trigonal CuFeSe2(11-20) slab (P3m1), 3.9 Å film / DFT (PBEsol) / net magnetization 0.77 μ_B/atom
CoFe, (110) film, about 10 Å thick, with Ag for the outermost Fe / r2SCAN meta-GGA / net magnetization 1.78 μ_B/atom
Al3Ru2, (001)-oriented slab, about 14 Å thick, with Co for the outermost Al / DFT (PBEsol) / net magnetization 0.48 μ_B/atom
Rh3Si2, (0001)-oriented slab, about 10 Å thick, with Co for the outermost Rh / DFT-LDA / net magnetization 0.00 μ_B/atom
Na2ReI6 (R-3) / rev-vdW-DF2 / net magnetization 0.33 μ_B/atom
rhombohedral AuMn2NiSb2(11-20) slab (R3m), 4.3 Å film / DFT (PBE) / net magnetization 1.50 μ_B/atom
Co, (0001)-oriented slab, about 8 Å thick, with Pd for the outermost Co / DFT (PBE) / net magnetization 0.94 μ_B/atom
tetragonal O4TiV(100) slab (I-4m2), 3.7 Å film / DFT (PBE) / net magnetization 0.12 μ_B/atom
tetragonal CaMgNi4O8 (I-4) / mBJ / net magnetization 0.29 μ_B/atom
MnSSe (P2/m) / rev-vdW-DF2 / net magnetization 0.90 μ_B/atom
rhombohedral FeMnO6Sb2 (R3) / DFT-LDA (remark: not the ground state) / net magnetization 0.71 μ_B/atom
tetragonal BFe2(101) slab, 6.4 Å film / DFT (PBE) / net magnetization 1.46 μ_B/atom
CsCl-type MnNi(110) slab, 10.3 Å film / r2SCAN meta-GGA / net magnetization 2.34 μ_B/atom
MnFeNi (I4mm), (110) surface, 6.9 Å film / r2SCAN+rVV10 / net magnetization 2.38 μ_B/atom
MnP-type AsCr(100) slab, 8.4 Å film / r2SCAN meta-GGA (remark: doubtful: the cells may differ in a second way, such as a distortion that only some of them made, so their differences needn't come from the stated change) / net magnetization 1.51 μ_B/atom
Ba2FeTaO6 (P4/mmm) / WC (remark: not the ground state) / net magnetization 0.43 μ_B/atom